DFT results

monoclinic Li2ZrO3 [C2/c]
functional: DFT (r2SCAN)
electric field gradient (EFG) Vzz at zirconium nuclei: -2.43 ×10²¹ V/m²
(Vxx − Vyy)/Vzz at the Zr site: 0.03
size of the Zr NMR quadrupolar coupling CQ: 10.3 MHz
Zr NQR frequency ν_NQR (highest line): 3.10 MHz

Y3ZrPd12 [P4/mmm]
functional: DFT (r2SCAN)
electric field gradient (EFG) Vzz at zirconium nuclei: -0.62 ×10²¹ V/m²
(Vxx − Vyy)/Vzz at the Zr site: 0.00
size of the Zr NMR quadrupolar coupling CQ: 2.62 MHz
Zr NQR frequency ν_NQR (highest line): 0.787 MHz

BaSr3Mo4O12 [P4/nmm]
functional: r2SCAN+U
electric field gradient (EFG) Vzz at barium nuclei: -2.31 ×10²¹ V/m²
(Vxx − Vyy)/Vzz at the Ba site: 0.00
size of the Ba NMR quadrupolar coupling CQ: 13.2 MHz
Ba NQR frequency ν_NQR (highest line): 6.60 MHz

CaY2Cu3 [P4/mmm]
functional: DFT (r2SCAN)
electric field gradient (EFG) Vzz at calcium nuclei: -1.00 ×10²¹ V/m²
(Vxx − Vyy)/Vzz at the Ca site: 0.00
size of the Ca NMR quadrupolar coupling CQ: 0.985 MHz
Ca NQR frequency ν_NQR (highest line): 0.211 MHz
electric field gradient (EFG) Vzz at yttrium nuclei: 0.70 ×10²¹ V/m²
(Vxx − Vyy)/Vzz at the Y site: 0.00

Ba6PN2F3 [C2/m]
functional: r2SCAN+rVV10
electric field gradient (EFG) Vzz at phosphorus nuclei: 1.83 ×10²¹ V/m²
(Vxx − Vyy)/Vzz at the P site: 0.02
electric field gradient (EFG) Vzz at nitrogen nuclei: -0.37 ×10²¹ V/m²
(Vxx − Vyy)/Vzz at the N site: 0.44
size of the N NMR quadrupolar coupling CQ: 0.182 MHz
N NQR frequency ν_NQR (highest line): 0.157 MHz

KPbHF6 [P1]
functional: DFT (r2SCAN)
electric field gradient (EFG) Vzz at hydrogen nuclei: 1.51 ×10²¹ V/m²
(Vxx − Vyy)/Vzz at the H site: 0.11
size of the H NMR quadrupolar coupling CQ: 0.104 MHz
H NQR frequency ν_NQR (highest line): 0.081 MHz

Sc3Rh [Pnma]
functional: DFT (r2SCAN)
electric field gradient (EFG) Vzz at rhodium nuclei: 9.16 ×10²¹ V/m²
(Vxx − Vyy)/Vzz at the Rh site: 0.74

Er4Ni2InGe4 [C2/m]
functional: DFT (r2SCAN)
electric field gradient (EFG) Vzz at nickel nuclei: -2.61 ×10²¹ V/m²
(Vxx − Vyy)/Vzz at the Ni site: 0.54
size of the Ni NMR quadrupolar coupling CQ: 10.2 MHz
Ni NQR frequency ν_NQR (highest line): 5.36 MHz
electric field gradient (EFG) Vzz at indium nuclei: -7.55 ×10²¹ V/m²
(Vxx − Vyy)/Vzz at the In site: 0.46